Calculated properties

tetragonal HgAl2SnSe2S4 in P-4 / r²SCAN+rVV10 / formation energy: -0.7 eV per atom
orthorhombic Ti6Nb2N8Te in Cmmm, no spin / r2SCAN / formation energy: -1.6 eV per atom
hexagonal La6PtGa2 in P-62m / r2SCAN / formation energy: -0.6 eV per atom
SrHf2Ta2N5 in R-3m / r2SCAN / formation energy: -1.4 eV per atom